Calculated properties

formula; symmetry; case; functional; remark; result
process SiOBr(g) + e⁻ → SiBr(g) + O⁺(g) + 2e⁻; -; -; r2SCAN-D4//ωB97X-D3(BJ); not checked against measurements; 0 K thermochemical limit for the reaction 19.51 eV
aqueous-phase scission of the silicon–germanium bond in Si(SiH3)2(OH)-GeH3 (a molecular model for SiGe) by HF; -; microsolvated by 3 extra waters, 1 mol/L etchant, associative route; LC-ωPBE-D3(BJ)/SMD//B3LYP-D4; this method missed its lab check; "G_rel of the reactant complex (RC) at 25 °C, with the infinitely separated reactants set to zero 19.3 kJ/mol; Gibbs energy change at 25 °C on going from the separated reactants to transition state 1 (Si-F formation accompanied by 2 H transfers) 62.1 kJ/mol; G(first intermediate, adduct) − G(separated reactants) at 25 °C 61.8 kJ/mol; Gibbs free energy change ΔG on going from the separated reactants to the second TS (Si–Ge scission) at 25 °C 93.3 kJ/mol; Gibbs free energy change at 25 °C from the separated reactants to the second intermediate, with the bond broken and a new group bonded to the central atom 83.0 kJ/mol; free energy of the product complex with respect to the isolated reactants at 25 °C -58.7 kJ/mol"
InGaZnO4 in the amorphous state; -; "O atom (bonded to 1 In, 1 Ga and 1 Zn; to 1 In and 2 Ga without the defect; 2.22 Å from the defect) at an O vacancy (charge +2; the missing O was bonded to 3 In and 1 Zn; nearest metals Zn at 1.7 Å, In at 2.2 Å, In at 2.3 Å, Ga at 3.1 Å and Ga at 3.3 Å)"; LAK on r2SCAN geometries; "such values missed their lab check; a learned potential made the glass; includes a lasting rearrangement of the glass"; ¹⁷O C_Q -4.36 MHz
aqueous-phase scission of the zirconium–oxygen bond in Zr(OH)3-OZr(OH)3 (a molecular model for ZrO2) by H3PO4; -; 3 added explicit waters, c(etchant) = 1 mol/L, via initial addition of the new group to the metal; ωB97M-V/SMD//B3LYP-D4; "this method missed its lab check; the change with temperature is unreliable; the metal has fewer neighbors than in many solids, so may react far more easily than its film; the metal may hold too few waters; ωB97M-V's barriers on metals are below measured ones; forms with a further bridge, which can be much lower, were left out"; "overall free-energy barrier ΔG‡ (80 °C, largest climb from the reactants or any earlier minimum) 78.6 kJ/mol; log10 of the Eyring rate constant per bond (s⁻¹) at 80 °C and 1 M etchant 1.2; overall free-energy barrier ΔG‡ (160 °C, largest climb from the reactants or any earlier minimum) 83.5 kJ/mol; log10 of the Eyring rate constant per bond (s⁻¹) at 160 °C and 1 M etchant 2.9"
bare Si(100) slab with p(2×2) dimer buckling; -; "C atom (in C2H6Pt; bonded to 3 H and Pt; one of 2 alike) of reacted Pt(MeCp)Me3 (split into C8H13Pt (on Si) and CH3 (on Si)), surface coverage 0.85 nm⁻²"; r2SCAN on r2SCAN+rVV10 geometries; other products may be lower; "ground-state partial charge on C from Bader analysis -0.14 e; Bader atomic charge q(C) in the core-hole final state, hole charge counted -1.07 e; number of electrons gained by the adsorbate on core-hole formation from Bader analysis, which overestimates the charge transfer 0.51; range of initial-state C 1s core-level shifts among like atoms (max − min) 0.30 eV"
a parallel bilayer of CdBr2 on InSe in AbbA AbC stacking; -; sites lettered from the bottom, anions in capitals, strained to a common lattice; LDA; not checked against measurements; "total energy with respect to AbbA BcA stacking 60.88 meV per unit cell; spacing of the atomic planes bounding the van der Waals gap 3.718 Å; change in electrostatic potential from the bottom vacuum to the top vacuum 28.7 mV"
pristine Ru(0001) slab; -; band of the scissor of NH2 bonded to two Ru (one mode per cell) at the reacting site after the step NH3 → NH2* + H* (NH3 dissociates at a bond to H), cell area 1.0 nm²; PBEsol; "not checked against measurements; the product may have lower forms"; IR intensity per cell with the field normal to the surface 33 km/mol
an adlayer of atomic I on Si-terminated PtSi(011) (axes b < a < c); -; 1.58 nm² cell; rev-vdW-DF2; "at best metastable in rev-vdW-DF2; lies above a mixture of thinner and denser layers in rev-vdW-DF2"; "work function at a coverage of 8.2 per nm² 4.89 eV; average Bader charge per adsorbate at a coverage of 8.2 nm⁻² -0.25 e"
the aqueous cleavage of the B-O bond of B(OH)2-OSi(OH)3 (a cluster model of borosilicate glass) by water (helped by acetic acid); -; 3 further explicit waters, etchant at 1 mol/L, associative path; ωB97M-V/C-PCM//B3LYP-D4; "this method missed its lab check; the change with temperature is unreliable"; log10 of the Eyring rate constant per bond (s⁻¹) at 80 °C and 1 M etchant 3.8
Li2PtIn; F-43m; -; RPBE + Boltzmann transport; the same calculation in r2SCAN missed its lab check; "EMFP at 295 K (ρλ product / phonon-limited resistivity) 9.40 nm; current-weighted electron mean free path at 295 K 10.0 nm"
clean (111) surface of copper; -; "reaction RuO4 → RuO3* + O* at a full inhibitor layer of butylamine (bound by BuNH2 → C4H10N* + ½ H2; 6.1 per nm²), surface cell area 1.48 nm², p = 10 Pa"; transition-state theory on optB88-vdW//r2SCAN+rVV10; "not checked against measurements; from a constrained structure, not a true saddle; the adsorbed precursor is ionized, so this holds only at about one per cell; the rate leaves out the wait in a deeper state, so may be far too fast; the top may be a constrained point on the way into the layer; with estimated vibrations"; lg(k/s⁻¹) for the reaction starting from the adsorbed state, 250 °C -4.8
gaseous RuO2Cl2⁻; -; doublet, anion of: dichlorodioxoruthenium; ωB97M-V//ωB97X-D3(BJ); -; electronic energy difference E(quartet) − E(doublet) 0.29 eV